Formula	Symmetry	Case	Functional	Remark	Energy of substitution [eV]
tetragonal CrN (chromium nitride)	I4/mmm	Pb(Cr), 1 in 16	MACE-MPA-0 (machine-learned potential)	-	4.58
D03 Fe₃Ga	-	As(Fe) (next to 4 Fe and 4 Ga), 1 in 24	SevenNet-l3i5 (machine-learned potential)	-	0.95
Ba8RhAu4	R-3m	In substituting for Au (site 1 of 2), 1 in 8	PET-MAD-S 1.6 (machine-learned potential)	-	1.00
tetragonal zircon BiVO4	I41/amd	In substituting for Bi, 1 in 8	HSE06	-	-0.16
cubic N₄Sc₃Zr	Pm-3m	P(N) (next to 6 Sc), 1 in 16	PBEsol	-	3.23
cubic N₂Si	Pa-3	Ru(Si), 1 in 16	PBEsol	-	5.41
monoclinic HfS₂Se₂Ti	P2/m	Al(Ti), 1 in 4	MACE-MPA-0 (machine-learned potential)	doubtful: it includes the strain energy of another functional's geometry	1.82
orthorhombic AuF₂ (gold difluoride)	Cmce	Cu(Au), 1 in 8	HSE06+D3(BJ)	doubtful: it includes the strain energy of another functional's geometry	-5.11
Sr5As3H	P63/mcm	S substituting for As, 1 in 12	WC	doubtful: it includes the strain energy of another functional's geometry	-0.52
rhombohedral BiO₆ScZn₂	R3	Au(Zn) (site 2 of 2), 1 in 8	PET-OMat-S+D3(BJ) (machine-learned potential)	-	4.48
hexagonal InLa₃NiS₇	P6₃	Sb(S) (site 1 of 3), 1 in 14	PBEsol	not the ground state; doubtful	3.85
α-tin monoxide	P4/nmm	C(O), 1 in 16	OFR2	doubtful: it includes the strain energy of another functional's geometry	5.81